crystal	case	theory	remark	result
H loss from Si3H8* to give SiH3SiH2SiH2* and H* on the Si-terminated (10-12) facet of TaSi2 already carrying 6.5 I adatoms per nm²	1.53 nm² cell	harmonic transition-state theory on optB88-vdW//rev-vdW-DF2	the same calculation in rev-vdW-DF2 missed its lab check on clean surfaces' barriers; the surface itself rearranges; an adsorbed state may be short-lived; the search may have missed a lower arrangement of the layer; the barrier may be far too high, as the top wasn't joined to the reactant; no saddle, as the path falls straight to the products; further bonds break past the saddle	log10 of the reverse reaction rate per site in s⁻¹ at unit coverages and 300 °C 4.3
Al(C2H5)2I* → Al(C2H5)2* + I* on Al/Cu-terminated θ-CuAl2(101)	-	harmonic transition-state theory on RPBE//rev-vdW-DF2	no saddle was found on the path	log10 of the reverse reaction rate per site in s⁻¹ at unit coverages and 300 °C 13.1; log10 of the reactive sticking coefficient at 300 °C -0.1
reaction Ni(iPr-amd)2* + H* → Ni(iPr-amd)* + HiPr-amd* on Ni/Si-terminated NiSi(010) (axes b < a < c)	HiPr-amd: N,N'-diisopropylacetamidine, iPr-amd: N,N'-diisopropylacetamidinate	harmonic transition-state theory on r2SCAN+rVV10//rev-vdW-DF2	the same calculation in rev-vdW-DF2 missed its lab check on barriers; the barrier may be far too high, as the path may not begin at the reactant's lowest pose; only an estimate, as no saddle converged	log10 of the reverse reaction rate per site in s⁻¹ at unit coverages and 300 °C -19.5
reaction Al(C2H5)(EtCp)* → Al(C2H5)* + (EtCp)* on Al-terminated Ni2Al3(10-11)	-	harmonic transition-state theory on optB88-vdW//rev-vdW-DF2	the same calculation in rev-vdW-DF2 missed its lab check on barriers; the saddle has no imaginary mode on a rigid slab; the barrier may be too low, as DFT didn't follow the whole path	log10 of the reverse reaction rate per site in s⁻¹ at unit coverages and 300 °C 6.6
reaction Ir(cyclo[CCH2CH2CHCHCH2CH2CH])(MeCp)* → Ir(MeCp)* + cyclo[CCH2CH2CHCHCH2CH2CH]* on Ir(111) precovered with 3.7 N per nm²	1.61 nm² cell	harmonic transition-state theory on RPBE//rev-vdW-DF2	DFT didn't follow the whole path	log10 of the reverse reaction rate per site in s⁻¹ at unit coverages and 300 °C -10.1
reaction O2* → 2 O* on Ru(10-15) precovered with 1.2 dmpd per nm²	1.69 nm² cell, dmpd: 2,4-dimethylpentadienyl	harmonic transition-state theory on r2SCAN+rVV10//rev-vdW-DF2	the same calculation in rev-vdW-DF2 missed its lab check on clean surfaces' barriers	log10 of the reverse reaction rate per site in s⁻¹ at unit coverages and 300 °C -20.3
transfer of one iodine atom from SiH2I2* to the surface, leaving SiH2I*, on CoSi(100) (Co/Si-terminated, 3.4 preadsorbed CO/nm²)	1.17 nm² cell	harmonic transition-state theory on r2SCAN+rVV10//rev-vdW-DF2	the same calculation in rev-vdW-DF2 missed its lab check on clean surfaces' barriers; the slab's lower magnetic state isn't used	log10 of the reverse reaction rate per site in s⁻¹ at unit coverages and 300 °C 0.7; log10(sr) at 300 °C, with sr the reactive sticking coefficient without blocking by the layer 0.0
reaction Co(tmeda)Cl2* → Co(CH3N(CH3)CH2CHN(CH3)CH3)Cl2* + H* on Si-terminated CoSi2(111)	tmeda: tetramethylethylenediamine	harmonic transition-state theory on optB88-vdW//rev-vdW-DF2	the same calculation in rev-vdW-DF2 missed its lab check on barriers; a bond is so stretched that an adsorbate may be little more than its pieces; the barrier may be far too high, as the path may not begin at the reactant's lowest pose; only an estimate, as no saddle converged	log10 of the reverse reaction rate per site in s⁻¹ at unit coverages and 300 °C 5.2
scission of surface-bound Mo(PF3)6 into surface-bound Mo(PF3)5 and PF3 on Mo(110) predosed with N to 4.6 atoms/nm²	1.75 nm² cell	harmonic transition-state theory on rev-vdW-DF2	this method missed its lab check on clean surfaces' barriers; the layer rearranges into a higher form than its reference, and a lower one may exist; an adsorbed state may be short-lived; the search may have missed a lower arrangement of the layer; only an estimate, as no saddle converged	log10 of the reverse reaction rate per site in s⁻¹ at unit coverages and 300 °C -23.0
N2O* → NO* + N* step on rhodium(111) carrying 2.5 preadsorbed N,N'-dimethylacetamidinate (Me-amd) ligands per nm²	1.57 nm² cell, Me-amd: N,N'-dimethylacetamidinate	harmonic transition-state theory on RPBE//rev-vdW-DF2	-	log10 of the reverse reaction rate per site in s⁻¹ at unit coverages and 300 °C -4.9; log10(sr) at 300 °C, with sr the reactive sticking coefficient without blocking by the layer -8.5
F-transfer step from adsorbed Zn(C2H5)2F to the W(110) surface, Zn(C2H5)2F* → Zn(C2H5)2* + F*	-	harmonic transition-state theory on r2SCAN+rVV10//rev-vdW-DF2	the same calculation in rev-vdW-DF2 missed its lab check on barriers; further bonds break past the saddle	log10 of the reverse reaction rate per site in s⁻¹ at unit coverages and 300 °C 10.5